{"compound": "LaInSe2 (lanthanum indium selenide)", "space_group": "R3m", "method": "DFT-PBEsol", "conduction-band effective mass [m0]": 1.38}
{"compound": "Bi6WO12 (bismuth tungsten oxide)", "space_group": "R-3", "method": "DFT-PBEsol", "conduction-band effective mass [m0]": 0.77}
{"compound": "glaserite-type K1.5Na0.5MoO4", "space_group": "P-3m1", "method": "TASK", "remark": "doubtful", "conduction-band effective mass [m0]": 6.01}
{"compound": "GeSSe", "space_group": "P2_1/c", "method": "DFT (LDA)", "conduction-band effective mass [m0]": 0.58}
{"compound": "Ag2CuPSe4", "space_group": "I-4", "method": "GAM", "conduction-band effective mass [m0]": 0.10}
{"compound": "Mg2Ta2O7", "space_group": "C2/m", "method": "DFT-PBEsol", "conduction-band effective mass [m0]": 1.76}
{"compound": "BiI2PTe2", "space_group": "Pm", "method": "rVV10", "remark": "doubtful", "conduction-band effective mass [m0]": 0.21}
{"compound": "NaInI4 (sodium indium iodide)", "space_group": "I-4", "method": "DFT-r2SCAN", "conduction-band effective mass [m0]": 0.90}
{"compound": "Cl2F4PtRb2", "space_group": "I4/mmm", "method": "optB88-vdW", "conduction-band effective mass [m0]": 0.67}
{"compound": "Ti2Pt2S6TeSe", "space_group": "Cm", "method": "HSE06+D3(BJ)", "conduction-band effective mass [m0]": 0.49}
{"compound": "AsAuGe", "space_group": "R3m", "method": "OFR2", "conduction-band effective mass [m0]": 0.18}
{"compound": "Cl4GaINa4", "space_group": "C2/m", "method": "DFT-PBEsol", "conduction-band effective mass [m0]": 0.69}
{"compound": "YGaSe2 (yttrium gallium selenide)", "space_group": "Pm", "method": "DFT-PBEsol", "remark": "doubtful", "conduction-band effective mass [m0]": 0.40}
{"compound": "AtLa3O4", "space_group": "P4/mmm", "method": "AM05", "conduction-band effective mass [m0]": 0.30}
{"compound": "ordered MgSe0.5Te0.5", "space_group": "P4/mmm", "method": "MGGAC", "conduction-band effective mass [m0]": 0.27}
{"compound": "TiZrPtSe6 (titanium zirconium platinum selenide)", "space_group": "P312", "method": "vdW-DF2", "conduction-band effective mass [m0]": 1.36}